Simulation summary

With Boltzmann equation in PBEsol, we obtain for Ag2GaInTe4 (I-4) (temperature: 300) an average lattice thermal conductivity at 300 K from the Boltzmann transport equation (PBEsol) of 2.23 W/(m K), a lattice thermal conductivity along the least conductive direction at 300 K (BTE, PBEsol) of 2.22 W/(m K), a ratio of κ_ph in the most conductive direction to that in the least conductive (300 K, Boltzmann equation, PBEsol) of 1.01, a mean relative phonon linewidth at 300 K (BTE, PBEsol) of 3.40 % and a relative contribution of phonon coherences to the lattice thermal conductivity at 300 K (BTE, PBEsol) of 3.32 %.

With Boltzmann equation in PBEsol, we obtain for As3OSr3Ta (Pnma) (temperature: 300) an average lattice thermal conductivity at 300 K from the Boltzmann transport equation (PBEsol) of 3.09 W/(m K), a lattice thermal conductivity along the least conductive direction at 300 K (BTE, PBEsol) of 1.70 W/(m K), a ratio of κ_ph in the most conductive direction to that in the least conductive (300 K, Boltzmann equation, PBEsol) of 2.31, a mean relative phonon linewidth at 300 K (BTE, PBEsol) of 1.40 % and a relative contribution of phonon coherences to the lattice thermal conductivity at 300 K (BTE, PBEsol) of 5.05 %.

Calculations on CaO4Rh2 (Pnma) (temperature: 300, grain: 20) with Boltzmann equation in PBEsol yield an average lattice thermal conductivity at 300 K from the Boltzmann transport equation (PBEsol) of 9.25 W/(m K), a lattice thermal conductivity along the least conductive direction at 300 K (BTE, PBEsol) of 5.16 W/(m K), a ratio of κ_ph in the most conductive direction to that in the least conductive (300 K, Boltzmann equation, PBEsol) of 3.01, a mean relative phonon linewidth at 300 K (BTE, PBEsol) of 2.39 %, a relative contribution of phonon coherences to the lattice thermal conductivity at 300 K (BTE, PBEsol) of 5.13 % and an average lattice thermal conductivity for a grain size of 20 nm at 300 K (BTE, PBEsol) of 3.87 W/(m K).

With Boltzmann equation in PBEsol, we obtain for zircon-type scandium phosphate (temperature: 300, grain: 20) an average lattice thermal conductivity at 300 K from the Boltzmann transport equation (PBEsol) of 15.75 W/(m K), a lattice thermal conductivity along the least conductive direction at 300 K (BTE, PBEsol) of 13.04 W/(m K), a ratio of κ_ph in the most conductive direction to that in the least conductive (300 K, Boltzmann equation, PBEsol) of 1.62, a mean relative phonon linewidth at 300 K (BTE, PBEsol) of 1.23 %, a relative contribution of phonon coherences to the lattice thermal conductivity at 300 K (BTE, PBEsol) of 3.61 % and an average lattice thermal conductivity for a grain size of 20 nm at 300 K (BTE, PBEsol) of 7.11 W/(m K).

With Boltzmann equation in PBEsol, we obtain for FeSb4 (C2/m) (temperature: 300) (remark: without scattering by electrons; metallic, and in good metals electrons carry most of the heat; the lattice part leaves out scattering by electrons, so may be too high) an average lattice thermal conductivity at 300 K from the Boltzmann transport equation (PBEsol) of 9.47 W/(m K), a lattice thermal conductivity along the least conductive direction at 300 K (BTE, PBEsol) of 8.28 W/(m K) and a ratio of κ_ph in the most conductive direction to that in the least conductive (300 K, Boltzmann equation, PBEsol) of 1.35.

Calculations on Al2OV3 (P4132) (temperature: 300) with Boltzmann equation in PBEsol (remark: without scattering by electrons; metallic, and in good metals electrons carry most of the heat; the lattice part leaves out scattering by electrons, so may be too high) yield an average lattice thermal conductivity at 300 K from the Boltzmann transport equation (PBEsol) of 4.25 W/(m K), a lattice thermal conductivity along the least conductive direction at 300 K (BTE, PBEsol) of 4.25 W/(m K) and a ratio of κ_ph in the most conductive direction to that in the least conductive (300 K, Boltzmann equation, PBEsol) of 1.00.

Calculations on zinc oxide (ZnO) (temperature: 300) with Boltzmann equation in PBEsol yield an average lattice thermal conductivity at 300 K from the Boltzmann transport equation (PBEsol) of 45.88 W/(m K), a lattice thermal conductivity along the least conductive direction at 300 K (BTE, PBEsol) of 43.77 W/(m K), a ratio of κ_ph in the most conductive direction to that in the least conductive (300 K, Boltzmann equation, PBEsol) of 1.14, a mean relative phonon linewidth at 300 K (BTE, PBEsol) of 0.75 % and a relative contribution of phonon coherences to the lattice thermal conductivity at 300 K (BTE, PBEsol) of 0.20 %. Experimentally, it has a thermal conductivity of 0.54 W/(cm K) (wurtzite, approximate value).

Calculations on CdN2W (P63/mmc) (temperature: 300, grain: 50) with Boltzmann equation in PBEsol (remark: without scattering by electrons; metallic, and in good metals electrons carry most of the heat; the lattice part leaves out scattering by electrons, so may be too high) yield an average lattice thermal conductivity at 300 K from the Boltzmann transport equation (PBEsol) of 51.13 W/(m K), a lattice thermal conductivity along the least conductive direction at 300 K (BTE, PBEsol) of 24.38 W/(m K), a ratio of κ_ph in the most conductive direction to that in the least conductive (300 K, Boltzmann equation, PBEsol) of 2.65 and an average lattice thermal conductivity for a grain size of 50 nm at 300 K (BTE, PBEsol) of 20.05 W/(m K).

With Boltzmann equation in PBEsol, we obtain for triclinic CaGe2O5 (temperature: 300, grain: 20) an average lattice thermal conductivity at 300 K from the Boltzmann transport equation (PBEsol) of 6.36 W/(m K), a lattice thermal conductivity along the least conductive direction at 300 K (BTE, PBEsol) of 5.36 W/(m K), a ratio of κ_ph in the most conductive direction to that in the least conductive (300 K, Boltzmann equation, PBEsol) of 1.41, a mean relative phonon linewidth at 300 K (BTE, PBEsol) of 1.91 %, a relative contribution of phonon coherences to the lattice thermal conductivity at 300 K (BTE, PBEsol) of 8.38 % and an average lattice thermal conductivity for a grain size of 20 nm at 300 K (BTE, PBEsol) of 3.24 W/(m K).

Calculations on AsIZn2 (I-42d) (temperature: 300) with Boltzmann equation in PBEsol yield an average lattice thermal conductivity at 300 K from the Boltzmann transport equation (PBEsol) of 1.42 W/(m K), a lattice thermal conductivity along the least conductive direction at 300 K (BTE, PBEsol) of 1.37 W/(m K), a ratio of κ_ph in the most conductive direction to that in the least conductive (300 K, Boltzmann equation, PBEsol) of 1.11, a mean relative phonon linewidth at 300 K (BTE, PBEsol) of 4.60 % and a relative contribution of phonon coherences to the lattice thermal conductivity at 300 K (BTE, PBEsol) of 10.54 %.

Calculations on Ba2ZnGe2O7 (P-421m) (temperature: 300) with Boltzmann equation in PBEsol yield an average lattice thermal conductivity at 300 K from the Boltzmann transport equation (PBEsol) of 1.87 W/(m K), a lattice thermal conductivity along the least conductive direction at 300 K (BTE, PBEsol) of 1.60 W/(m K), a ratio of κ_ph in the most conductive direction to that in the least conductive (300 K, Boltzmann equation, PBEsol) of 1.25, a mean relative phonon linewidth at 300 K (BTE, PBEsol) of 3.80 % and a relative contribution of phonon coherences to the lattice thermal conductivity at 300 K (BTE, PBEsol) of 17.69 %.

With Boltzmann equation in PBEsol, we obtain for Cu2O2Sr (I41/amd) (temperature: 300) an average lattice thermal conductivity at 300 K from the Boltzmann transport equation (PBEsol) of 2.01 W/(m K), a lattice thermal conductivity along the least conductive direction at 300 K (BTE, PBEsol) of 1.89 W/(m K), a ratio of κ_ph in the most conductive direction to that in the least conductive (300 K, Boltzmann equation, PBEsol) of 1.19, a mean relative phonon linewidth at 300 K (BTE, PBEsol) of 6.50 % and a relative contribution of phonon coherences to the lattice thermal conductivity at 300 K (BTE, PBEsol) of 17.00 %.

Calculations on Cu2AlBS4 (I-4) (temperature: 300) with Boltzmann equation in PBEsol yield an average lattice thermal conductivity at 300 K from the Boltzmann transport equation (PBEsol) of 7.67 W/(m K), a lattice thermal conductivity along the least conductive direction at 300 K (BTE, PBEsol) of 7.52 W/(m K), a ratio of κ_ph in the most conductive direction to that in the least conductive (300 K, Boltzmann equation, PBEsol) of 1.06, a mean relative phonon linewidth at 300 K (BTE, PBEsol) of 1.71 % and a relative contribution of phonon coherences to the lattice thermal conductivity at 300 K (BTE, PBEsol) of 1.61 %.

Calculations on zinc metagermanate ilmenite (temperature: 300) with Boltzmann equation in PBEsol yield an average lattice thermal conductivity at 300 K from the Boltzmann transport equation (PBEsol) of 8.41 W/(m K), a lattice thermal conductivity along the least conductive direction at 300 K (BTE, PBEsol) of 6.22 W/(m K), a ratio of κ_ph in the most conductive direction to that in the least conductive (300 K, Boltzmann equation, PBEsol) of 1.53, a mean relative phonon linewidth at 300 K (BTE, PBEsol) of 1.96 % and a relative contribution of phonon coherences to the lattice thermal conductivity at 300 K (BTE, PBEsol) of 4.35 %.

Calculations on BeZnSi2As4 (I-4) (temperature: 300, grain: 20) with Boltzmann equation in PBEsol yield an average lattice thermal conductivity at 300 K from the Boltzmann transport equation (PBEsol) of 35.01 W/(m K), a lattice thermal conductivity along the least conductive direction at 300 K (BTE, PBEsol) of 31.91 W/(m K), a ratio of κ_ph in the most conductive direction to that in the least conductive (300 K, Boltzmann equation, PBEsol) of 1.15, a mean relative phonon linewidth at 300 K (BTE, PBEsol) of 0.44 %, a relative contribution of phonon coherences to the lattice thermal conductivity at 300 K (BTE, PBEsol) of 0.16 % and an average lattice thermal conductivity for a grain size of 20 nm at 300 K (BTE, PBEsol) of 4.26 W/(m K).

Calculations on LiNbO3-type lithium tantalate (temperature: 300) with Boltzmann equation in PBEsol yield an average lattice thermal conductivity at 300 K from the Boltzmann transport equation (PBEsol) of 5.85 W/(m K), a lattice thermal conductivity along the least conductive direction at 300 K (BTE, PBEsol) of 5.22 W/(m K), a ratio of κ_ph in the most conductive direction to that in the least conductive (300 K, Boltzmann equation, PBEsol) of 1.36, a mean relative phonon linewidth at 300 K (BTE, PBEsol) of 2.90 % and a relative contribution of phonon coherences to the lattice thermal conductivity at 300 K (BTE, PBEsol) of 7.00 %. In the lab, it shows a thermal conductivity of 4.4 W/(m K) (298 K).

Calculations on Al2OTi3 (P4132) (temperature: 300) with Boltzmann equation in PBEsol (remark: without scattering by electrons; metallic, and in good metals electrons carry most of the heat; the lattice part leaves out scattering by electrons, so may be too high) yield an average lattice thermal conductivity at 300 K from the Boltzmann transport equation (PBEsol) of 16.41 W/(m K), a lattice thermal conductivity along the least conductive direction at 300 K (BTE, PBEsol) of 16.41 W/(m K) and a ratio of κ_ph in the most conductive direction to that in the least conductive (300 K, Boltzmann equation, PBEsol) of 1.00.

With Boltzmann equation in PBEsol, we obtain for scandium aluminate (ScAlO3) (P63cm) (temperature: 300) an average lattice thermal conductivity at 300 K from the Boltzmann transport equation (PBEsol) of 16.49 W/(m K), a lattice thermal conductivity along the least conductive direction at 300 K (BTE, PBEsol) of 16.04 W/(m K), a ratio of κ_ph in the most conductive direction to that in the least conductive (300 K, Boltzmann equation, PBEsol) of 1.08, a mean relative phonon linewidth at 300 K (BTE, PBEsol) of 1.23 % and a relative contribution of phonon coherences to the lattice thermal conductivity at 300 K (BTE, PBEsol) of 6.00 %.

With Boltzmann equation in PBEsol, we obtain for CuIn5S4Se4 (P-42m) (temperature: 300) an average lattice thermal conductivity at 300 K from the Boltzmann transport equation (PBEsol) of 3.37 W/(m K), a lattice thermal conductivity along the least conductive direction at 300 K (BTE, PBEsol) of 2.88 W/(m K), a ratio of κ_ph in the most conductive direction to that in the least conductive (300 K, Boltzmann equation, PBEsol) of 1.26, a mean relative phonon linewidth at 300 K (BTE, PBEsol) of 1.53 % and a relative contribution of phonon coherences to the lattice thermal conductivity at 300 K (BTE, PBEsol) of 3.38 %.

With Boltzmann equation in PBEsol, we obtain for AlCu2InTe4 (I-4) (temperature: 300) an average lattice thermal conductivity at 300 K from the Boltzmann transport equation (PBEsol) of 8.44 W/(m K), a lattice thermal conductivity along the least conductive direction at 300 K (BTE, PBEsol) of 7.82 W/(m K), a ratio of κ_ph in the most conductive direction to that in the least conductive (300 K, Boltzmann equation, PBEsol) of 1.12, a mean relative phonon linewidth at 300 K (BTE, PBEsol) of 1.25 % and a relative contribution of phonon coherences to the lattice thermal conductivity at 300 K (BTE, PBEsol) of 0.85 %.

Calculations on Ca2OSb2Sr2 (I4/mmm) (temperature: 300) with Boltzmann equation in PBEsol yield an average lattice thermal conductivity at 300 K from the Boltzmann transport equation (PBEsol) of 3.51 W/(m K), a lattice thermal conductivity along the least conductive direction at 300 K (BTE, PBEsol) of 1.55 W/(m K), a ratio of κ_ph in the most conductive direction to that in the least conductive (300 K, Boltzmann equation, PBEsol) of 2.90, a mean relative phonon linewidth at 300 K (BTE, PBEsol) of 3.39 % and a relative contribution of phonon coherences to the lattice thermal conductivity at 300 K (BTE, PBEsol) of 4.31 %.

With Boltzmann equation in PBEsol, we obtain for InNa3O3 (P-1) (temperature: 300) an average lattice thermal conductivity at 300 K from the Boltzmann transport equation (PBEsol) of 2.29 W/(m K), a lattice thermal conductivity along the least conductive direction at 300 K (BTE, PBEsol) of 1.90 W/(m K), a ratio of κ_ph in the most conductive direction to that in the least conductive (300 K, Boltzmann equation, PBEsol) of 1.54, a mean relative phonon linewidth at 300 K (BTE, PBEsol) of 4.60 % and a relative contribution of phonon coherences to the lattice thermal conductivity at 300 K (BTE, PBEsol) of 16.86 %.

Calculations on CaNb2O6 (Pbcn) (temperature: 300) with Boltzmann equation in PBEsol yield an average lattice thermal conductivity at 300 K from the Boltzmann transport equation (PBEsol) of 3.48 W/(m K), a lattice thermal conductivity along the least conductive direction at 300 K (BTE, PBEsol) of 2.67 W/(m K), a ratio of κ_ph in the most conductive direction to that in the least conductive (300 K, Boltzmann equation, PBEsol) of 1.89, a mean relative phonon linewidth at 300 K (BTE, PBEsol) of 2.21 % and a relative contribution of phonon coherences to the lattice thermal conductivity at 300 K (BTE, PBEsol) of 16.50 %.

With Boltzmann equation in PBEsol, we obtain for LuAsO4 (I41/a) (temperature: 300, grain: 20) an average lattice thermal conductivity at 300 K from the Boltzmann transport equation (PBEsol) of 8.52 W/(m K), a lattice thermal conductivity along the least conductive direction at 300 K (BTE, PBEsol) of 6.43 W/(m K), a ratio of κ_ph in the most conductive direction to that in the least conductive (300 K, Boltzmann equation, PBEsol) of 1.49, a mean relative phonon linewidth at 300 K (BTE, PBEsol) of 1.19 %, a relative contribution of phonon coherences to the lattice thermal conductivity at 300 K (BTE, PBEsol) of 2.72 % and an average lattice thermal conductivity for a grain size of 20 nm at 300 K (BTE, PBEsol) of 3.36 W/(m K).